{"formula": "SiO2(101) (α-cristobalite, 4.9 single silanols/nm²)", "case": "band of the O-H stretch of weakly hydrogen-bonded OH bonded to Si (the higher in wavenumber of 2 such; one mode per cell) at the reacting site after the step O-H* + BCl3 → O-BCl2* + HCl, 1.6 nm² per periodic cell", "xc": "PBEsol", "remark": "not checked against measurements; the product may have lower forms", "surface-normal component of the infrared intensity per cell [km/mol]": 0.6}
{"formula": "Si(100)-(2×1), with one H on each dimer atom", "case": "band of the O-C stretch of CH3 bonded to O (mixed with the Si-O stretch of O bonded to C and Si; 2 modes per cell) at the reacting site after the step Si-H* + SiPh(OMe)3 → Si-SiPh(OMe)2* + MeOH, 1.2 nm² cell", "xc": "PBEsol", "remark": "not checked against measurements; the product may have lower forms; rough, from few k-points", "in-plane IR intensity per cell (x + y) [km/mol]": 590}